With PBE0-D3(BJ), we obtain for gaseous CH3NHCH2CH2N(CH3)CH3 a μ of 0.42 D, a highest occupied molecular orbital (HOMO) level of -6.19 eV, a computed energy gap between the HOMO and LUMO of 6.02 eV, an E_ZPE of 511.8 kJ mol⁻¹ and a Sm° (T = 298 K) of 390 J/(mol K).

With ωB97M-V without VV10//ωB97X-D3(BJ), we obtain for gaseous SbCl2(NHMe) (name: dichloro(methylamido)antimony) an electric dipole moment of 3.10 D.

With scalar-relativistic r²SCAN, we obtain for a pair of neutral K and Ag atoms in vacuum (lowest electronic state found, positive if the Ag end is positive) a dipole moment at a separation of 2 Å of -6.30 D, a dipole moment at a separation of 2.2 Å of -6.61 D and a dipole moment at a separation of 2.4 Å of -6.97 D.

With PBE0-D3(BJ), we obtain for gaseous Al(NH2)(NMe2)2 a molecular dipole moment of 0.39 D, an energy of the highest-lying occupied molecular orbital of -5.87 eV, a computed HOMO/LUMO gap, ΔEH-L of 5.47 eV, a vibrational zero-point energy of 499.7 kJ mol⁻¹, a standard-state entropy at 298 K of 445 J/(mol K) and a wavenumber of the strongest IR-active mode in the harmonic approximation of 2968 1/cm.

Calculations on gaseous Mo(MeCp)(CO) (name: carbonyl(methylcyclopentadienyl)molybdenum) with ωB97M-V without VV10//ωB97X-D3(BJ) (remark: a ground state's spin is unsure) yield an electric dipole moment of 3.54 D.

Calculations on gaseous [InH3]2 (name: indium trihydride dimer) with ωB97M-V without VV10//ωB97X-D3(BJ) yield an electric dipole moment of 0.01 D.

With scalar-relativistic r²SCAN, we obtain for an isolated pair of neutral Se and I atoms (lowest electronic state found, positive if the I end is positive) a dipole moment at a separation of 0.7 Å of -0.97 D, a dipole moment at a separation of 0.8 Å of -1.01 D, a dipole moment at a separation of 0.9 Å of -0.46 D, a dipole moment at a separation of 1 Å of -0.16 D, a dipole moment at a separation of 1.1 Å of -0.04 D and a dipole moment at a separation of 1.2 Å of 0.01 D.

With scalar-relativistic r²SCAN, we obtain for an isolated pair of neutral Co and Rh atoms (lowest electronic state found, positive if the Rh end is positive) a dipole moment at a separation of 0.7 Å of 0.87 D, a dipole moment at a separation of 0.8 Å of 0.72 D, a dipole moment at a separation of 0.9 Å of 0.73 D, a dipole moment at a separation of 1 Å of 0.96 D, a dipole moment at a separation of 1.1 Å of 1.27 D and a dipole moment at a separation of 1.2 Å of 1.34 D.

Calculations on gaseous [AlCl2(SMe)]2 with PBE0-D3(BJ) yield a molecular dipole moment of 0.69 D, an energy of the highest-lying occupied molecular orbital of -8.49 eV, a computed HOMO/LUMO gap, ΔEH-L of 7.03 eV, a vibrational zero-point energy of 230.5 kJ mol⁻¹, a standard-state entropy at 298 K of 549 J/(mol K) and a wavenumber of the strongest IR-active mode in the harmonic approximation of 478 1/cm.

Calculations on a pair of neutral Ru and Tl atoms in vacuum (lowest electronic state found, positive if the Tl end is positive) with scalar-relativistic r²SCAN yield a dipole moment at a separation of 0.9 Å of -1.26 D, a dipole moment at a separation of 1 Å of -1.88 D, a dipole moment at a separation of 1.1 Å of -2.59 D, a dipole moment at a separation of 1.2 Å of -1.74 D, a dipole moment at a separation of 1.3 Å of -1.31 D and a dipole moment at a separation of 1.4 Å of -0.99 D.

Calculations on gaseous Mo(PF3)6 with PBE0-D3(BJ) yield a μ of 0.01 D, a highest occupied molecular orbital (HOMO) level of -7.92 eV, a computed energy gap between the HOMO and LUMO of 6.47 eV, an E_ZPE of 170.9 kJ mol⁻¹ and a Sm° (T = 298 K) of 793 J/(mol K).

Calculations on gaseous HMe-amd (name: N,N'-dimethylacetamidine) with ωB97M-V without VV10//ωB97X-D3(BJ) yield an electric dipole moment of 2.48 D and a mean electronic polarisability at zero frequency of 10.5 Å3.